| Compound | Space group | System | Functional | Result | lab value |
|---|---|---|---|---|---|
| Ca8ZnBeFe6Si16O48 | C2 | - | r²SCAN+U | volume per atom 11.2 Å^3/atom | - |
| Na₃MoN₃ | Cc | - | r²SCAN+rVV10 | volume per atom 14.8 Å^3/atom | - |
| CdC4HO4N3·2H2O | P21/c | - | r²SCAN+U, scaled to measurement | Mn²⁺ luminescence energy from r2SCAN+U 1.71 eV | - |
| CeMoO₄ | C2/c | - | r²SCAN+U | bulk elastic modulus 164 GPa | - |
| Y₂GeTe₄ | Fd3̄m | - | r²SCAN+rVV10 | volume per atom 35.5 Å^3/atom | - |
| x-dicalcium silicate | - | - | r²SCAN | G 26 GPa; elastic modulus 70 GPa | Ca2SiO4 (phase not stated): Young's modulus = 140 GPa |
| Zn₁₂ThSi₅O₂₄ | P1 | - | r²SCANh | calculated direct gap Eg^dir 3.65 eV; calculated band-gap energy (incl. SOC) 3.42 eV; calculated density 4.77 g/cm^3; ΔE vs. competing phases 87 meV atom⁻¹ | - |
| NbNiAs(111) slab | Pnma | nonmagnetic calculation | r²SCAN+rVV10 | work function 4.26 eV | - |
| Ac₂RuO₆ | P2₁2₁2₁ | - | r²SCAN | heat of formation -2.53 eV atom⁻¹ | - |
| Pd₆Au₂Al | P4₂/mnm | - | r²SCAN | bulk elastic modulus 170 GPa | - |
| Sr3Sc4O9 | R3 | - | GGA-PBEsol | G 61 GPa; elastic modulus 158 GPa | - |
| Rb₄IrO₄ | C2/m | - | r²SCAN | maximum local magnetic moment 1.17 Bohr magnetons; saturation magnetisation μ_0M_s 0.00 T; ferromagnetic stabilization energy relative to the lowest competing magnetic order -2 meV per magnetic atom | - |
| La₅Cu₂ | C2/c | - | r²SCAN | net magnetization 0.00 μB per atom | - |
| TaN | P-62m | - | r²SCAN, for its lowest face | γs 2.58 J/m²; work function 4.01 eV | TaN (phase not stated): work function = 4.3 eV (film, approximate, gate metal) |
| Dy₂Fe₁₄Al₃(0001) slab | R3̄m | - | r²SCAN | E_surf 1.94 J/m² | - |
| MgGaAlO₄(001) slab | P4₁22 | - | r²SCAN | E_surf 1.84 J/m² | - |